Computed values

Within PBEsol+DMFT, Zr substituting for Fe in rhombohedral BiFeO3 (R3c) (1 in 8) is found to have a maximum PM-phase persistent d-shell moment of 4.725 μB and a largest instantaneous d-shell moment m_inst of 4.750 μB.
Within PET-MAD-S 1.6 (machine-learned potential), W replacing Ta (W_Ta) (next to 6 Al and 6 Ta) in Ta2Al (I4_1/amd, No. 141) (1 out of 16) is found to have a substitutional energy of 0.33 eV.
Within DFT (r2SCAN), MgHfNiZn (F-43m, No. 216) is found to have a DOS near E_F (about ±0.2 eV) of 0.514 states/eV per atom and a mean magnitude of the group velocity on the Fermi surface of 4.131 10⁵ m/s.
A neutral Zn-on-P antisite (Zn_P) in SrCaZnPAs (Cmc2_1, No. 36) (30-atom supercell) was studied in BEEF-vdW, where its net spin magnetisation per cell equals 1 μB.